compound; space group; method; result
Sr2Fe3Sb(PO4)6; R3; HSE06 hybrid DFT; "calculated direct gap E_g^dir 4.00 eV; calculated band gap with SOC 3.99 eV"
Al3Ca4Sn; Pmm2, No. 25; r2SCAN meta-GGA; "interband contribution to ε_2 at 3 eV 9.1; interband contribution to ε_2 at 5 eV 5.9"